Q: What does r²SCAN give for the (0001) surface of CaTi4(PO4)6 (R-3) (ending in Ti over 3 O, from the bulk band edges)?
A: The VBM depth below vacuum is 8.23 eV.

Task: estimate the r²SCAN+rVV10 with HSE06 band edges result for a vacant Ba site in ordered BaSe0.8S0.2 (Immm, no. 71) (Wyckoff position 2a at (0, 0, 0), chemical potentials most favourable to the defect) (remark: further charges may be stable).
Answer: defect formation energy of the +4 charge state for EF at the valence band edge 1.49 eV, defect formation energy of the +3 charge state for EF at the valence band edge 1.62 eV, defect formation energy of the +2 charge state for EF at the valence band edge 1.64 eV, defect formation energy of the +1 charge state for EF at the valence band edge 2.41 eV, defect formation energy of the 0 charge state for EF at the valence band edge 3.07 eV and defect formation energy of the -1 charge state for EF at the valence band edge 3.27 eV

Task: estimate the r²SCAN result for the (100) surface of MgNbF6 (C2/m) (ending in half a plane of F over 2 F and MgNb).
Answer: surface energy σ 0.32 J/m²

Task: estimate the r²SCAN with HSE06 band edges result for interstitial Al in InAlP2 (P-4m2) (in the growth that favours it most) (remark: further charges may be stable).
Answer: E_form (EF at midgap) 3.36 eV